- amorphous GaZnO_x (Ga/Zn = 1/2), Zn atom (bonded to 4 O; 3.17 Å from the defect) at an O vacancy holding two H (charge 0; as two H on metals; the missing O was bonded to 2 Ga and 1 Zn; nearest metals Zn at 1.7 Å, Ga at 2.3 Å, Ga at 2.3 Å, Zn at 3.4 Å and Ga at 3.4 Å): DFT (r2SCAN) (remark: such values missed their lab check; a learned potential made the glass) ⁶⁷Zn NQCC (C_Q) -16.8 MHz, quadrupolar asymmetry parameter ηQ 0.06
- amorphous GaZnO_x (Ga/Zn = 1/5), Zn atom (with a share of the trapped electrons; neighbours O at 1.94 and 2.19 Å; nearest metal Zn at 2.51 Å; 3.98 Å from the defect) at interstitial H (charge -1; as a hydroxyl; nearest metals Zn at 2.3 Å, Zn at 2.5 Å, Zn at 2.8 Å, Zn at 3.0 Å and Zn at 3.4 Å): HSE06 on r²SCAN geometries (remark: such values missed their lab check; a learned potential made the glass; metals trap two of the electrons, and in HSE06 such forms are almost never as stable as charge +1; includes a lasting rearrangement of the glass) ⁶⁷Zn NQCC (C_Q) 36.0 MHz, quadrupolar asymmetry parameter ηQ 0.87
- amorphous InZnO_x (In/Zn = 1/2), Zn atom (bonded to 4 O; 3.53 Å from the defect) at interstitial H (charge -1; as H on metal; nearest metals Zn at 1.6 Å, In at 2.2 Å, Zn at 2.4 Å, Zn at 3.1 Å and In at 3.3 Å): LAK on r²SCAN geometries (remark: such values missed their lab check; a learned potential made the glass; usually not the lowest form at this charge) ⁶⁷Zn NQCC (C_Q) 29.9 MHz
- amorphous In-Zn oxide (In:Zn = 1:5), Zn atom (with a share of the trapped electrons; neighbours O at 1.92 and 1.98 Å; nearest metal Zn at 2.49 Å; 3.0 Å from the defect) at interstitial H (charge -1; as a hydroxyl; nearest metals Zn at 2.4 Å, Zn at 2.4 Å, Zn at 2.4 Å, Zn at 2.6 Å and Zn at 2.7 Å): HSE06 on r²SCAN geometries (remark: such values missed their lab check; a learned potential made the glass; metals trap two of the electrons, and in HSE06 such forms are almost never as stable as charge +1; includes a lasting rearrangement of the glass) ⁶⁷Zn NQCC (C_Q) 45.9 MHz, quadrupolar asymmetry parameter ηQ 0.67
- amorphous GaZnO_x (Ga/Zn = 1/1), Zn atom (bonded to 4 O; 3.30 Å from the defect) at an O vacancy (charge +2; the missing O was bonded to 2 Ga and 1 Zn; nearest metals Zn at 2.0 Å, Ga at 2.2 Å, Ga at 2.9 Å, Zn at 3.3 Å and Ga at 3.5 Å): DFT (r2SCAN) (remark: such values missed their lab check; a learned potential made the glass) ⁶⁷Zn NQCC (C_Q) 24.8 MHz, quadrupolar asymmetry parameter ηQ 0.40